First-principles data

Crystal & Symmetry & Case & Functional & Remark & Result \\
\hline
TiN(100) (clean surface) & - & N atom (in C2H6N; bonded to 2 C, and to Ti of the surface) of the adsorbed product of the step SiH(NMe2)3 → SiH(NMe2)2* + NMe2*, areal coverage of 0.86 per square nanometer & PBEsol ΔSCF on r²SCAN+rVV10 geometries & not checked against measurements; the program warned about the relaxation's electronic state; the product may have lower forms & N 1s CLS (ref.: N bonded to 2 C and Si in SiH(NMe2)3 gas, WF of adsorbate-free surface added) -3.12 eV \\
wurtzite aluminium nitride & P6₃mc, #186 & Ge_Al–Ga_Al pair, charge +1, atom: N with 1 Ge at 1.88 Å, 2 Al at 1.91 Å and 1 Ga at 1.98 Å, 1.9 Å from the defect & HSE06 ΔSCF on r²SCAN geometries & such values missed their lab check & ΔBE(N 1s) vs. defect-free bulk 1.25 eV \\
wurtzite gallium mononitride & P6₃mc, #186 & point defect Re_Ga, charge 0, atom: N with 3 Ga at 1.94 to 1.95 Å and 1 Re at 2.00 Å, 2.0 Å from the defect & r²SCAN ΔSCF & such values missed their lab check & ΔBE(N 1s) vs. defect-free bulk 0.04 eV; initial-state component of the nitrogen 1s XPS chemical shift, referenced to the defect-free host 0.20 eV; screening contribution to the N 1s binding-energy shift with respect to the pristine crystal -0.16 eV \\
amorphous Al2O3 with 7.2 OH per nm² & - & N atom (bonded to 2 H and C, and to Al of the surface) of intact adsorbed EtNH2, coverage 0.90 per nm² & r²SCAN ΔSCF on r²SCAN+rVV10 geometries & not checked against measurements; one small patch, and a learned potential made the glass; the surface is metastable, as it has a lower form & core-level N 1s binding-energy shift (relative to N bonded to 2 H and C in gaseous EtNH2) 1.13 eV; initial-state part of the N 1s shift (relative to N bonded to 2 H and C in gaseous EtNH2) 2.29 eV; final-state (screening) part of the N 1s shift (relative to N bonded to 2 H and C in gaseous EtNH2) -1.16 eV \\
hydroxylated β-Ga₂O₃(010) (5.8 terminal OH/nm², 5.8 bridging OH/nm²) & - & N atom (in C11H25HfN3; bonded to H, 2 C and Hf; donating an H bond to O) of reacted HfCp(NMe2)3 (turned into C11H25HfN3 (with H2 from the slab, on O)), areal coverage of 0.73 per square nanometer & r²SCAN ΔSCF on r²SCAN+rVV10 geometries & not checked against measurements; other products may be lower & N 1s core-level shift (CLS) vs. N bonded to 2 C and Hf in gas-phase CpHf(NMe2)3, averaged over 3 such atoms 2.05 eV; initial-state N 1s chemical shift relative to N bonded to 2 C and Hf in gaseous HfCp(NMe2)3, averaged over 3 such sites 2.48 eV; screening part of the nitrogen 1s chemical shift, ref. N bound to 2 C and Hf in gaseous (C5H5)Hf(NMe2)3, averaged over 3 such atoms -0.43 eV \\
bare NiSi(010), in the setting Pnma, whose b is the shortest axis & - & N atom (bonded to 2 C and Hf, and to Ni of the surface) of intact adsorbed Hf(NEtMe)4, coverage 0.44 per nm² & PBEsol ΔSCF on r²SCAN+rVV10 geometries & not checked against measurements; the thin slab distorts; the surface is metastable, as it has a lower form & core-level N 1s binding-energy shift (relative to N bonded to 2 C and Hf in gaseous Hf(NEtMe)4, after adding the adsorbate-free surface's work function) 0.72 eV \\
boron nitride (BN) & F4̄3m, #216 & substitutional vanadium on the B site, charge +2, atom: N with 3 B at 1.59 Å and 1 V at 1.75 Å, 1.7 Å from the defect & HSE06 ΔSCF on r²SCAN geometries & such values missed their lab check & ΔBE(N 1s) vs. defect-free bulk 1.59 eV \\
clean Ge(100)-p(2×2) with buckled dimers & - & N atom (in NH; bonded to H, and to 2 Ge of the surface) of reacted NH (inserted into a surface Ge-Ge bond), areal coverage of 0.78 per square nanometer & r²SCAN ΔSCF on r²SCAN+rVV10 geometries & not checked against measurements; other products may be lower & nitrogen 1s core-electron binding energy shift (ΔCEBE) from N bonded to 3 H in gaseous NH₃ -3.66 eV; N 1s binding-energy shift excluding final-state relaxation, relative to N coordinated to 3 H in gaseous NH₃ 1.01 eV; core-hole screening part of the N 1s CLS relative to N coordinated to 3 H in an isolated NH₃ molecule -4.67 eV \\
hydroxylated monoclinic HfO₂(1̄11) surface (2.3 terminal OH/nm², 2.3 bridging OH/nm²) & - & N atom (in C12H30HfN3; bonded to 2 C and Hf) of the adsorbed product of the step O-H* + Hf(NEt2)4 → O-Hf(NEt2)3* + HNEt2, areal coverage of 0.76 per square nanometer & HSE06 ΔSCF on r²SCAN+rVV10 geometries & not checked against measurements; the product may have lower forms & nitrogen 1s core-electron binding-energy shift relative to N bonded to 2 C and Hf in gaseous Hf(NEt2)4 -0.17 eV \\
OH-terminated amorphous SiO₂ (4.1 OH nm⁻²) & - & N atom (in C6H16N2Zr; bonded to 2 C and Zr; one of 2 alike) of the adsorbed product of the step O-H* + O-Zr(NEtMe)3* → (O)2Zr(NEtMe)2* + HNEtMe (earlier: Zr(NEtMe)4 binds at O-H and loses NEtMe as HNEtMe), areal coverage of 0.69 per square nanometer & r²SCAN ΔSCF on r²SCAN+rVV10 geometries & not checked against measurements; one small patch, and a learned potential made the glass; the surface is metastable, as it has a lower form; the product may have lower forms & N 1s core-level shift with respect to N bound to 2 C and Zr in gaseous Zr(NEtMe)4 0.62 eV; initial-state part of the N 1s shift (relative to N bonded to 2 C and Zr in gaseous Zr(NEtMe)4) 1.08 eV; final-state (screening) part of the N 1s shift (relative to N bonded to 2 C and Zr in gaseous Zr(NEtMe)4) -0.46 eV \\
bare Co(0001) & - & N atom (bonded to 3 H, and to Co of the surface) of intact adsorbed NH3, coverage 1.19 per nm² & RPBE ΔSCF on r²SCAN+rVV10 geometries & not checked against measurements & N 1s BE shift from N with 3 bonded H neighbors in NH₃ vapor (WF of the adsorbate-free surface added) -0.76 eV \\
Si(100)-(2×1) slab with one OH at the same end of every dimer in a row and one H at the opposite end & - & N atom (in C16H41HfN4; bonded to H, 2 C and Hf) of reacted Hf(NEt2)4 (turned into C16H41HfN4 (with H from the slab, on O)), areal coverage of 0.42 per square nanometer & HSE06 ΔSCF on r²SCAN+rVV10 geometries & not checked against measurements; the surface is metastable, as it has a lower form; other products may be lower & nitrogen 1s core-electron binding-energy shift relative to N bonded to 2 C and Hf in gaseous Hf(NEt2)4 1.60 eV \\
clean Ru(0001) & - & N atom (in C8H24N4Ta; bonded to 2 C and Ta; N-C 1.44 to 1.46 Å, N-Ta 2.05 Å) of reacted Ta(NMe2)5 (split into C8H24N4Ta (on Ru) and C2H6N (on Ru)), areal coverage of 0.99 per square nanometer & RPBE ΔSCF on r²SCAN+rVV10 geometries & not checked against measurements; other products may be lower & core-level N 1s binding-energy shift (relative to N bonded to 2 C and Ta in gaseous Ta(NMe2)5, a mean over 5 such atoms, after adding the adsorbate-free surface's work function) 0.05 eV \\
clean β-Si₃N₄(0001) surface & - & N atom (bonded to N, and to N and Si of the surface) of intact adsorbed N2O, areal coverage of 0.67 per square nanometer & PBEsol ΔSCF on r²SCAN+rVV10 geometries & not checked against measurements; the surface is metastable, as it has a lower form; less sure, as electrons probably drifted into a level that the hole pulls down & N 1s core-electron binding energy shift (ΔCEBE) relative to N bound to N in an isolated N₂O molecule -1.13 eV \\
clean Ir(111) & - & N atom (in C4H12N2Si; bonded to 2 C and Si, and to Ir of the surface) of reacted SiH2(NMe2)2 (split into C4H12N2Si (on Ir) and 2 × H (on Ir)), areal coverage of 0.98 per square nanometer & RPBE ΔSCF on r²SCAN+rVV10 geometries & not checked against measurements; other products may be lower & core-level N 1s binding-energy shift (relative to N bonded to 2 C and Si in gaseous SiH2(NMe2)2, after adding the adsorbate-free surface's work function) 0.36 eV \\
nitrided GeO₂ layer on (001)-oriented Ge & - & N atom (bonded to 3 Ge at 1.82 to 1.92 Å; 3.7 Å from the defect's centre; 0.9 Å into the amorphous GeO2 from the interface) at a Ge dangling bond (backed by three Ge) (charge -1; 0.5 Å into the Ge from the interface) in a stack & r²SCAN ΔSCF on HSE06 geometries & atoms' shifts narrowly missed their lab check; one small model of the interface & defect-induced shift in the N 1s binding energy of the same atom -0.34 eV \\
bare (111) surface of cubic bixbyite In₂O₃ & - & N atom (bonded to 2 C and Si, and to In of the surface) of intact adsorbed SiMe3(NMe2), areal coverage of 0.56 per square nanometer & HSE06 ΔSCF on r²SCAN+rVV10 geometries & not checked against measurements & N 1s core-level shift relative to N bonded to 2 C and one Si in gas-phase SiMe3(NMe2) 0.96 eV \\
hydroxylated wurtzite ZnO(0001), with 5.6 bridging OH per nm² & - & N atom (bonded to 2 C, and to Zn of the surface) of intact adsorbed pyridine, coverage 0.92 per nm² & HSE06 ΔSCF on r²SCAN+rVV10 geometries & not checked against measurements; the slab has an unscreened polarization field; a bond of the surface opens; less sure, as electrons probably drifted into a level that the hole pulls down & ΔEB(N 1s) vs. N bonded to 2 C in the free pyridine molecule -0.84 eV \\
clean Cu(110) & - & N atom (in C2H6N; bonded to 2 C, and to 2 Cu of the surface) of the adsorbed product of the step SiMe3(NMe2) → SiMe3* + NMe2*, areal coverage of 0.93 per square nanometer & RPBE ΔSCF on r²SCAN+rVV10 geometries & not checked against measurements; the product may have lower forms & core-level N 1s binding-energy shift (relative to N bonded to 2 C and Si in gaseous SiMe3(NMe2), after adding the adsorbate-free surface's work function) -1.67 eV \\
SiO₂/GaN structure with polar interfaces & - & N atom (bonded to 1 Si at 1.88 Å and 3 Ga at 1.91 to 1.97 Å; bonded to the added Si; 1.5 Å into the GaN from the interface at the Ga face (0001) of GaN) at a Ga dangling bond (backed by three N) with Si in place of the Ga (charge 0; 0.6 Å into the GaN from the interface at the Ga face (0001) of GaN) in a stack & PBEsol ΔSCF on HSE06 geometries & atoms' shifts narrowly missed their lab check; one small model of the interface & defect-induced shift in the N 1s binding energy of the same atom 0.13 eV; ΔEB^initial(N 1s) vs. the same atom without the defect 0.22 eV; final-state relaxation contribution to the N 1s BE shift vs. the same atom with no defect -0.09 eV \\
bare W(110) & - & N atom (in H3N2; bonded to 2 H and N, and to W of the surface) of the adsorbed product of the step N2H4 → NHNH2* + H* (N2H4 dissociates at a bond to H), coverage 0.88 per nm² & r²SCAN ΔSCF on r²SCAN+rVV10 geometries & not checked against measurements; the product may have lower forms & N 1s binding energy shift with respect to N bound to 2 H and another N in gaseous N₂H₄ (adsorbate-free surface's work function added) -0.42 eV; initial-state contribution to the N 1s core-level shift relative to N bonded to 2 H and N in gas-phase N₂H₄ (work function of the adsorbate-free surface added) 3.24 eV; screening contribution to the N 1s binding energy shift with respect to N bound to 2 H and N in gaseous N₂H₄ (adsorbate-free surface work function added) -3.66 eV \\
Si₃N₄/GaN structure with polar interfaces & - & N atom (bonded to 2 Si at 1.65 to 1.66 Å with an angle of 142°; 3.3 Å from the defect's centre; 2.1 Å into the amorphous Si3N4 from the interface at the N face (000-1) of GaN) at an N vacancy (charge +1; 5.3 Å into the amorphous Si3N4 from the interface at the N face (000-1) of GaN) in a stack & PBEsol ΔSCF on HSE06 geometries & atoms' shifts narrowly missed their lab check; one small model of the interface; includes a wider rearrangement of the stack; atoms move off their sites; a bond of the stack has broken; includes this model's interface dipole & shift in the nitrogen 1s core-electron binding energy from its mean inside the pristine GaN -1.46 eV; initial-state (IS) core-level shift ΔEIS of N 1s, with the mean binding energy inside the defect-free GaN taken as zero -2.07 eV; N 1s final-state shift vs. the average peak position in the interior of the pristine GaN 0.61 eV \\
amorphous Ta2O5 with 4.7 OH per nm² & - & N atom (in C8H20N2OTa; bonded to C and Ta) of the adsorbed product of the step O-Ta(NtBu)(NEt2)2* + H2O → O-Ta(NtBu)(NEt2)(OH)* + HNEt2 (earlier: Ta(NtBu)(NEt2)3 binds at O-H and loses NEt2 as HNEt2), coverage 0.79 per nm² & HSE06 ΔSCF on r²SCAN+rVV10 geometries & not checked against measurements; one small patch, and a learned potential made the glass; the surface is metastable, as it has a lower form; the product may have lower forms & core-level N 1s binding-energy shift (relative to N bonded to C and Ta in gaseous Ta(NtBu)(NEt2)3) 0.11 eV \\
clean Mo(110) & - & N atom (bonded to 2 C and Mo, and to Mo of the surface; one of 2 alike) of intact adsorbed Mo(NtBu)2(NMe2)2, areal coverage of 0.65 per square nanometer & RPBE ΔSCF on r²SCAN+rVV10 geometries & not checked against measurements; at best metastable, as a reacted form is lower & core-level N 1s binding-energy shift (relative to N bonded to 2 C and Mo in gaseous Mo(NtBu)2(NMe2)2, after adding the adsorbate-free surface's work function) 0.02 eV \\
Si₃N₄/Al₀.₂₅Ga₀.₇₅N structure with polar interfaces & - & N atom (bonded to 2 Si at 1.66 to 1.71 Å with an angle of 151°; 2.8 Å from the defect's centre; 1.4 Å into the amorphous Si3N4 from the interface at the N face (000-1) of Al0.25Ga0.75N) at an N dangling bond (backed by two Ga and one Al) (charge -1; 0.7 Å into the Al0.25Ga0.75N from the interface at the N face (000-1) of Al0.25Ga0.75N) in a stack & PBEsol ΔSCF on HSE06 geometries & atoms' shifts narrowly missed their lab check; one small model of the interface; the defect has rebonded away from its first site & defect-induced shift in the N 1s binding energy of the same atom -0.66 eV; ΔEB^initial(N 1s) vs. the same atom without the defect -0.63 eV; final-state relaxation contribution to the N 1s BE shift vs. the same atom with no defect -0.03 eV \\
epitaxial Al₀.₂₅Ga₀.₇₅N constrained to the in-plane lattice of its GaN(0001) substrate & - & N atom (bonded to 1 Al at 1.92 Å and 3 Ga at 1.94 to 1.97 Å; 3.2 Å from the defect's centre; 1.0 Å into the Al0.25Ga0.75N from the interface at the Ga face (0001) of GaN) at an N vacancy (charge +1; 1.6 Å into the GaN from the interface at the Ga face (0001) of GaN) in a stack & PBEsol ΔSCF on HSE06 geometries & atoms' shifts narrowly missed their lab check; one small model of the interface; the alloy is an ordered stand-in & defect-induced shift in the N 1s binding energy of the same atom 0.34 eV; ΔEB^initial(N 1s) vs. the same atom without the defect 0.48 eV; final-state relaxation contribution to the N 1s BE shift vs. the same atom with no defect -0.14 eV \\
GaAs(110) (clean surface) & - & N atom (in NH2; bonded to 2 H, and to Ga of the surface) of the adsorbed product of the step NH3 → NH2* + H* (NH3 dissociates at a bond to H), areal coverage of 0.74 per square nanometer & HSE06 ΔSCF on r²SCAN+rVV10 geometries & not checked against measurements; the product may have lower forms & nitrogen 1s core-electron binding energy shift (ΔCEBE) from N bonded to 3 H in gaseous NH₃ -3.70 eV \\
Al₂O₃ film on the GaN(0001) substrate & - & N atom (bonded to 1 N at 1.26 Å and 2 Ga at 2.02 to 2.08 Å; 1.6 Å from the defect's centre; 5.7 Å into the GaN from the interface at the N face (000-1) of GaN) at a Ga vacancy (charge +3; 4.2 Å into the GaN from the interface at the N face (000-1) of GaN) in a stack & HSE06 ΔSCF & atoms' shifts narrowly missed their lab check; one small model of the interface; the glass has partly ordered; atoms move off their sites; not converged with the cell's size & defect-induced shift in the N 1s binding energy of the same atom 2.64 eV \\
C & Fd-3m & N on C's site next to S on C's site, charge +1, atom: N with 3 C at 1.45 Å, part of the defect & PBEsol ΔSCF on r²SCAN geometries & such values missed their lab check; one k-point can split like atoms by about 0.3 eV & N 1s core-level binding energy shift relative to substitutional N on the C site in charge state +1 -3.42 eV \\